crystal, space group, case, method, remark, result, experiment
H2MnP2O7, C2/c, "point defect Cr_Mn, on 1 of 4 sublattice sites", HISS, -, calculated largest Eg near the Fermi energy 5.876 eV; calculated gap between the highest occupied and lowest unoccupied levels 5.876 eV; total spin moment per cell 19 μ_B; largest single-site spin moment (m_max) 4.429 μ_B, -
CaP2O4H4, C2/c, "neutral O vacancy (2-fold site), 44-atom cell", HISS, -, calculated largest Eg near the Fermi energy 5.912 eV; calculated gap between the highest occupied and lowest unoccupied levels 5.912 eV, -
biphosphammite (H6PNO4), -, "point defect Si_N, on 1 of 4 sublattice sites", PBEsol+D3(BJ), -, calculated largest Eg near the Fermi energy 5.356 eV; calculated gap between the highest occupied and lowest unoccupied levels 0.000 eV, undoped H6PNO4 (I-42d): optical gap = 6.8 eV (approximate one-photon absorption edge)
Al4GaInP6, P3m1, -, DFT-HSE06, -, calculated largest Eg near the Fermi energy 1.801 eV; calculated gap between the highest occupied and lowest unoccupied levels 1.801 eV, -
Zn6Mg2S2Te5I, Cm, dopant pair: middle, DFT-PBEsol, doubtful, calculated largest Eg near the Fermi energy 1.049 eV, -
GaAlPSb, P2/m, -, B1WC, doubtful, calculated largest Eg near the Fermi energy 0.537 eV; calculated gap between the highest occupied and lowest unoccupied levels 0.537 eV, -
trirutile VTa2O6, -, "point defect Co_V, on 1 of 4 sublattice sites", DFT-r2SCAN, "not the ground state; doubtful: the moment doesn't fit the electron count, so bands are partly filled on this k-mesh", calculated largest Eg near the Fermi energy 0.209 eV, -
Hf2PbSrO6, Amm2, "point defect In_Pb, on 1 of 4 sublattice sites", DFT-HSE06, -, calculated largest Eg near the Fermi energy 1.675 eV; calculated gap between the highest occupied and lowest unoccupied levels 1.568 eV; total spin moment per cell 1 μ_B; largest single-site spin moment (m_max) 0.217 μ_B, -
Cd3Hg4STe6, Cm, -, DFT-HSE06, -, calculated largest Eg near the Fermi energy 0.560 eV; calculated gap between the highest occupied and lowest unoccupied levels 0.560 eV, -
SiSe2, P21/c, "point defect Sn_Si (site 2 of 2), on 1 of 8 sublattice sites", PBE0, -, calculated largest Eg near the Fermi energy 3.528 eV; calculated gap between the highest occupied and lowest unoccupied levels 3.528 eV, undoped SiSe2 (phase not stated): band gap = 2.4 eV
SnZnCu2S4, I-4, "point defect O_S, on 1 of 16 sublattice sites", PBEsol0, -, calculated largest Eg near the Fermi energy 2.061 eV; calculated gap between the highest occupied and lowest unoccupied levels 2.061 eV, -
Al3GaIn4P8, Cm, -, DFT-HSE06, -, calculated largest Eg near the Fermi energy 2.047 eV; calculated gap between the highest occupied and lowest unoccupied levels 2.047 eV, -